{"compound": "Cd4SSe2Te", "space_group": "P3m1, No. 156", "method": "r²SCAN", "E_form [eV atom⁻¹]": -0.70}
{"compound": "LaYTa2O8", "space_group": "C2, No. 5", "method": "PBEsol", "remark": "doubtful: it includes the strain energy of another functional's geometry", "E_form [eV atom⁻¹]": -3.33}
{"compound": "tungsten(IV) selenide", "system": "freestanding sheet", "method": "PET-OMat-S (machine-learned potential)", "E_form [eV atom⁻¹]": -0.56}
{"compound": "CuAu-I-type platinum manganese", "method": "PBE", "remark": "doubtful", "E_form [eV atom⁻¹]": -0.47}
{"compound": "ordered TaTe0.25Se1.75", "space_group": "P3m1, No. 156", "method": "PBEsol", "remark": "doubtful: it includes the strain energy of another functional's geometry", "E_form [eV atom⁻¹]": -0.74}
{"compound": "Sm2CoPtO6", "space_group": "P21/c", "method": "PBE+U", "E_form [eV atom⁻¹]": -2.55}
{"compound": "Ni2CuAl2", "space_group": "P3m1", "method": "MACE-MPA-0 (machine-learned potential)", "E_form [eV atom⁻¹]": -0.37}
{"compound": "In4Al4N5P3", "space_group": "Pm, No. 6", "method": "PBE", "E_form [eV atom⁻¹]": -0.35}